We ran RPA@r2SCAN on Ir7In (Fm-3m) and found that its formation energy is 0.00 eV per atom. When Kr (krypton) (No. 225) is calculated with HSE06+D3, the volume is 54.6 Å³ per atom. When half-Heusler YNiBi (No. 216) (-2% biaxial strain in the (001) plane) is calculated with DFT (r2SCAN), the energy relative to the unstrained cell is 12.22 meV/atom and the mean in-plane stress, positive in tension is -4.482 GPa. When IrO₃ (iridium(VI) oxide) (No. 167) (+2% biaxial strain in the (11-20) plane, other dimensions held) is calculated with DFT-PBEsol, the density of states within about 0.2 eV of the Fermi level is 0.517 states/eV per atom, the energy relative to the unstrained cell is 7.583 meV/atom and the mean in-plane stress, positive in tension is 5.850 GPa.